Within r2SCAN, Hg$_5$Cd$_2$Te$_7$ (I$\bar{4}$m2) is found to have a lattice parameter along the a axis of 4.658 Å and a length of lattice vector c of 45.75 Å.

Within vdW-DF-cx, the (010) surface of CdZn4Te5 (Cm) (8.7 Å film) (remark: doubtful: it includes the strain energy of another functional's geometry) is found to have a γ$_{surf}$ of 0.4 J/m^2.

A free-standing 2D crystal of TlLiCl$_4$ (C2/m) (2-layer-thick film) was studied in r²SCAN+D3(BJ), where its electron effective mass m* equals 0.54 m_0.

the (101) RhFeTa$_4$ surface (P4/mcc) (5.9 Å thick film) was studied in r2SCAN, where its work function φ equals 4.3 eV.

The v$_\text{In}^{×}$ defect (site 2 of 3) in In$_5$CsS$_8$ (C2/m) (28-atom supercell) was studied in HSE06 (remark: doubtful), where its calculated width of the largest electronic gap close to E$_F$ equals 0.872 eV.

Within HSE06, Ge$_5$SeS$_5$ (P1) is found to have an average DOS within approximately ±0.4 eV of the Fermi level of 0.278 states/eV per atom.

Within HSE06, the (101) Ga$_5$YLa$_4$ surface (P4/mmm) (14.4 Å thick film) is found to have an average DOS within approximately ±0.2 eV of the Fermi level of 0.518 states/eV per atom.

The v$_\text{Ni}^{×}$ defect (site 1 of 3) in Ni$_7$Ti (P$\bar{6}$m2) (nickel-rich, 24 atoms/cell) was studied in BEEF-vdW (remark: doubtful: it includes the strain energy of another functional's geometry), where its E$_{form}$ equals 1.5 eV.

The In$_\text{Sn}$ defect in Sn$_2$LaBa$_3$O$_9$ (P$\bar{3}$m1) (on 1 of 4 sublattice sites) was studied in MACE-MPA-0 (machine-learned potential), where its substitutional energy equals 2.4 eV.

Within PBEsol, the (100) surface of Co2NiCu (I-4m2) (3.5 Å film) is found to have a mean distance to the closest neighbouring atom of 2.327 Å, a slab thickness between the outermost nuclei of 2.338 Å and a min. internuclear distance of 2.283 Å.

Within LDA, the Cu$_\text{Sn}$ defect in Cu3Au-type SnPt$_3$ (Cu doping level: 25%) is found to have an average DOS within approximately ±0.4 eV of the Fermi level of 0.698 states/eV per atom.

Within HSE06, the v$_\text{S}^{×}$ defect (site 2 of 5) in Zn$_4$CdS$_5$ (Cm) (pure-element reservoirs, 30-atom supercell) (remark: doubtful: it includes the strain energy of another functional's geometry) is found to have an E$_{form}$ of 3.4 eV.

The v$_\text{O}^{×}$ defect (site 5 of 5) in Ti$_4$Sr$_4$O$_{11}$ (Pmm2) (38-atom supercell) was studied in PBEsol, where its average DOS within approximately ±0.4 eV of the Fermi level equals 0.347 states/eV per atom, its spin polarisation of the electronic states near the Fermi level equals 8.52 % and its highest spin magnetic moment among all atomic sites equals 0.203 Bohr magnetons.

The Al$_\text{Mg}$ defect in Cu$_2$MgO$_3$ (Pmmn) (on 1 of 8 sublattice sites) was studied in r²SCAN+SOC, where its average DOS within approximately ±0.4 eV of the Fermi level equals 0.398 states/eV per atom.

The (100) surface of CuSn2GaO4 (C2/m) (16.9 Å film) was studied in r2SCAN, where its VBM depth below vacuum equals 4.6 eV.

The Sn$_\text{i}^{×}$ defect in SnCdPb$_6$S$_8$ (P2/m) (pure-element reservoirs, 32-atom supercell) was studied in rev-vdW-DF2 (remark: doubtful: it includes the strain energy of another functional's geometry), where its E$_{form}$ equals 2.6 eV.

Within PET-OMat-S (machine-learned potential), Sc4Ir3 (R-3m) is found to have a lowest q = 0 optical phonon frequency ν$_{opt}$ (minus sign if imaginary) of 82.43 cm^-1.

the (001) Zn$_2$Ti$_3$O surface (P4$_1$32) (5.1 Å thick film) was studied in HISS (remark: doubtful: it includes the strain energy of another functional's geometry), where its γ$_{surf}$ equals 2.1 J/m^2.

the (010) Sn$_6$SSe$_5$ surface (C2/m) (6.3 Å thick film) was studied in PET-OMat-S (machine-learned potential), where its γ$_{surf}$ equals 0.5 J/m^2.

PdNb$_2$ (Fmmm) was studied in optB86b-vdW, where its average DOS within approximately ±0.2 eV of the Fermi level equals 0.726 states/eV per atom and its mean magnitude of the group velocity on the Fermi surface equals 5.040 10⁵ m/s.

Within r2SCAN, the (11$\bar{2}$0) Cu$_4$Co$_3$ surface (R3m) (6.2 Å thick film) is found to have an average DOS within approximately ±0.2 eV of the Fermi level of 0.523 states/eV per atom, a spin polarisation of the electronic states near the Fermi level of -43.01 % and a highest spin magnetic moment among all atomic sites of 2.116 Bohr magnetons.

Within OFR2, the Ge$_\text{Si}$ defect (4-fold site) in AlNi$_4$Ca$_2$Si$_3$ (C222) (on 1 of 9 sublattice sites) (remark: doubtful: it includes the strain energy of another functional's geometry) is found to have a substitutional energy of 0.2 eV.

Within HSE06, the v$_\text{Rh}^{×}$ defect (11-fold site) in Ga$_4$Rh$_3$ (R$\bar{3}$m) (28-atom supercell) is found to have an average DOS within approximately ±0.4 eV of the Fermi level of 0.303 states/eV per atom.

The Sn$_\text{Al}$ defect (site 3 of 4) in Al$_5$Ga$_3$As$_8$ (Cm) (on 1 of 20 sublattice sites) was studied in HSE06, where its calculated width of the largest electronic gap close to E$_F$ equals 1.783 eV and its calculated gap between the highest occupied and lowest unoccupied levels equals 0.000 eV.

Within HSE12, the W$_\text{Ta}^{×}$ defect in W$_4$Ta (I4/m) (25-atom supercell) is found to have an average DOS within approximately ±0.4 eV of the Fermi level of 0.258 states/eV per atom.

Within PBEsol, the (10$\bar{1}$0) AlGa$_3$Ag surface (P6$_3$mc) (10.2 Å thick film) is found to have a γ$_{surf}$ of 0.8 J/m^2.

WTe3O12 (R-3) was studied in HSE06, where its median ħω of optical transitions equals 8.204 eV.

Pb$_2$Co$_{25}$ (I4/mmm) (middle dopant pair) was studied in r2SCAN, where its average DOS within approximately ±0.4 eV of the Fermi level equals 0.795 states/eV per atom, its spin polarisation of the electronic states near the Fermi level equals -63.72 % and its highest spin magnetic moment among all atomic sites equals 1.994 Bohr magnetons.

Within HSE06, Sn$_2$MgO$_3$ (C2/m) is found to have an energy at which optical absorption first reaches 10 per micrometre of 3.040 eV, a reflectance at 589 nm of 17.15 %, an index of refraction at 589 nm of 2.414, a k at 589 nm of 0.000, an index of refraction at 193 nm of 1.598 and a k at 193 nm of 1.282.

VMnCoS$_4$ (Cm) was studied in optB88-vdW, where its magnetization M equals 0.1 Bohr magnetons per atom.

Within HISS+SOC, the (110) OsRuTe$_4$ surface (P2/m) (9.6 Å thick film) is found to have a calculated direct band gap of 1.248 eV.

Within r2SCAN, the (100) Ni$_3$Pt$_5$Co$_2$ surface (C2/m) (4.1 Å thick film) is found to have a γ$_{surf}$ of 2.2 J/m^2.